Computed values

## a single Mn adatom at a B step (with a triangular microfacet) of Os(0001)
r²SCAN+rVV10 results
distance to the nearest Os atom at the step's foot: 2.56 Å
Bader charge at the foot of the step: 0.72 e
magnitude of the Hirshfeld spin moment at the step's foot: 4.19 Bohr magnetons